Crystal; Symmetry; System; Method; Remark; Result
monoclinic digallium trisulfide; -; applied [001]–[010] shear of +3.38%; GLLB-SC; -; harmonic mean of the directional hole effective masses 0.907 m_e
monoclinic GeIBr₂; C2/m, #12; P = 2 GPa; DFT (LDA); -; harmonic mean of the directional hole effective masses 1.949 m_e
N; C2/m; at 1 GPa; HLE16; doubtful; harmonic mean of the directional hole effective masses 6.209 m_e
monoclinic GaIn₃P₄O₁₆; C2, #5; -; LDA+U; doubtful; harmonic mean of the directional hole effective masses 6.668 m_e
monoclinic Ge₇Si₅; Pm, #6; -; DFT-PBEsol; -; harmonic mean of the directional hole effective masses 0.131 m_e
triclinic C₇H₇ClO₄; P-1, #2; P = 0.5 GPa; OFR2; doubtful; harmonic mean of the directional hole effective masses 4.712 m_e
HfZrO6; Pm; -; rev-vdW-DF2; doubtful; harmonic mean of the directional hole effective masses 8.982 m_e
rhombohedral Al₅Ga₃P₇As; R3m, #160; +0.75% equibiaxial strain in (0001); DFT-PBEsol; -; "harmonic mean of the directional hole effective masses 0.356 m_e; elastic strain energy 1.264 meV atom⁻¹; mean in-plane stress (negative in compression) 1.366 GPa"
thortveitite-type lutetium disilicate; -; P = 1.5 GPa; DFT-PBEsol; -; harmonic mean of the directional hole effective masses 2.683 m_e
rhombohedral Zn₃Be₂S₅; R3m, #160; in the Be₂Zn₃Se₅ lattice; DFT (r2SCAN); -; harmonic mean of the directional hole effective masses 0.527 m_e
rhombohedral Zn₂Pb₂SSe₃; R3m, #160; -; DFT-PBEsol; -; harmonic mean of the directional hole effective masses 0.528 m_e
trigonal ZnPbMg₂S₄; P3m1, #156; -; DFT-PBEsol; doubtful; harmonic mean of the directional hole effective masses 1.592 m_e
tetragonal BiYbO₄; I4₁/amd, #141; in the YbVO₄ lattice; DFT-PBEsol; 4f levels left out; harmonic mean of the directional hole effective masses 0.261 m_e
monoclinic cadmium metasilicate; -; [010] axis strained uniaxially by +1%; DFT (r2SCAN); doubtful; harmonic mean of the directional hole effective masses 3.272 m_e
Rb2ZnHgF6; Fm-3m; -; hybrid DFT (HSE06); doubtful; harmonic mean of the directional hole effective masses 0.932 m_e
rhombohedral Al₃Ga₄PAs₆; R3m, #160; -; DFT (r2SCAN); -; harmonic mean of the directional hole effective masses 0.202 m_e
rhombohedral Lu₈O₈H₇F; R3m, #160; -; r2SCAN+SOC; -; harmonic mean of the directional hole effective masses 1.222 m_e
hexagonal krypton; P6₃/mmc, #194; -; MS2; doubtful; harmonic mean of the directional hole effective masses 3.243 m_e
triclinic C₁₀H₈ClN₃; P-1, #2; -; r2SCAN+rVV10; -; harmonic mean of the directional hole effective masses 4.156 m_e
GaS; R-3m; +1% biaxial strain in the (10-10) plane; vdW-DF; -; harmonic mean of the directional hole effective masses 0.546 m_e
In4Hf2GeO12; P1; -; DFT (r2SCAN); doubtful; harmonic mean of the directional hole effective masses 2.912 m_e
triclinic C₄H₆N₄O₃S₂; P-1, #2; P = 3 GPa; r2SCAN+D3(BJ); doubtful; harmonic mean of the directional hole effective masses 4.534 m_e
massicot (plumbous oxide); -; [001] axis strained uniaxially by -1.6%; DFT (LDA); doubtful; harmonic mean of the directional hole effective masses 6.088 m_e
orthorhombic HfAg₂Rb₂O₄; C222, #21; -; DFT-PBEsol; -; harmonic mean of the directional hole effective masses 1.442 m_e
tetragonal In₂CaTe₄; I422, #97; -3% equibiaxial strain in (001); DFT-PBEsol; -; "harmonic mean of the directional hole effective masses 0.379 m_e; elastic strain energy 12.05 meV atom⁻¹; mean in-plane stress (negative in compression) -1.974 GPa"
Na3LiSe4; Amm2; -; DFT-PBEsol; doubtful; harmonic mean of the directional hole effective masses 1.984 m_e
monoclinic Ge₂H₈N₂; P2₁/c, #14; -; MS-PBEl; doubtful; harmonic mean of the directional hole effective masses 3.162 m_e
MgPb3SnTe5; R-3m; R3m order with 14% unlike pairs; DFT (r2SCAN); -; "harmonic mean of the directional hole effective masses 0.209 m_e; total energy with respect to the R3m configuration with 29% unlike-atom pairs 4.693 meV atom⁻¹"
monoclinic Mg₄Hg₃CdS₂Se₆; Cm, #8; -; DFT-PBEsol; doubtful: the gap is so narrow that the bands may be inverted; harmonic mean of the directional hole effective masses 0.148 m_e
Rb2TiWN4; I-4; +2% biaxial strain in the (001) plane; DFT-PBEsol; -; "harmonic mean of the directional hole effective masses 0.681 m_e; elastic strain energy 3.996 meV atom⁻¹; mean in-plane stress (negative in compression) 1.703 GPa"
monoclinic Zn₂Ca₃BaN₂As₂; Pm, #6; -; DFT (r2SCAN); -; "harmonic mean of the directional hole effective masses 0.256 m_e; optical transition energy (median) 4.139 eV"
tetragonal HfMnCu₂S₄; I-42m, #121; +1% equibiaxial strain in (010); hybrid DFT (HSE06); -; "harmonic mean of the directional hole effective masses 1.380 m_e; maximum local spin moment 4.461 μB; elastic strain energy 1.302 meV atom⁻¹; mean in-plane stress (negative in compression) 1.003 GPa"